First-principles data

When the (10-10) Ti3Hf3GeSi2 surface in P-62m, No. 189 (slab thickness = 18.1 Å) is calculated with r2SCAN meta-GGA, the calculated energy band gap is 0.00 eV.
We ran PBEsol+DMFT on NbAl2 in P2/m and found that its calculated energy band gap is 0.00 eV.
We ran r2SCAN meta-GGA on Sc6Te3S2 in C2, No. 5 and found that its calculated energy band gap is 0.00 eV.
When NbW2TiO8 in Cmm2, No. 35 is calculated with PBEsol+DMFT, the calculated energy band gap is 0.00 eV.
We ran r2SCAN meta-GGA on the (110) surface of TaNbMo2 in P4/mmm (4.5 Å film) and found that its calculated energy band gap is 0.00 eV.
When the (1 1 0) ZnRh4Hf5 surface in P4/mmm, No. 123 (slab thickness = 9.3 Å) is calculated with HISS, the calculated energy band gap is 0.00 eV.
We ran HSE06 hybrid DFT on the (1 0 0) Pd5V surface in Cmmm, No. 65 (slab thickness = 3.8 Å) and found that its calculated energy band gap is 0.00 eV.
When BiCu2AgSe4 in Fmm2, No. 42 is calculated with GGA-PBEsol, the calculated energy band gap is 0.00 eV.